Computed values

1. K2Mg(H2P2O7)2·2H2O [P-1, No. 2]: r2SCAN meta-GGA frequency of the most intense IR-active phonon 2627 cm^-1, highest infrared intensity among the vibrational modes 8139 km/mol, infrared intensity sum 34563 km/mol, largest ω_LO among the polar modes 3477 cm^-1
2. HfAg2F7 [C2/c, No. 15]: r2SCAN and HSE06 frequency of the most intense IR-active phonon 359 cm^-1, highest infrared intensity among the vibrational modes 747 km/mol, infrared intensity sum 3213 km/mol, largest ω_LO among the polar modes 545 cm^-1
3. C2H9N4NaO3S [P-1, No. 2]: r2SCAN+rVV10 and r2SCAN frequency of the most intense IR-active phonon 3532 cm^-1, highest infrared intensity among the vibrational modes 1700 km/mol, infrared intensity sum 9268 km/mol, largest ω_LO among the polar modes 3640 cm^-1
4. Sm3SbO3 [C2/m]: r2SCAN meta-GGA frequency of the most intense IR-active phonon 345 cm^-1, highest infrared intensity among the vibrational modes 1961 km/mol, infrared intensity sum 7568 km/mol, largest ω_LO among the polar modes 564 cm^-1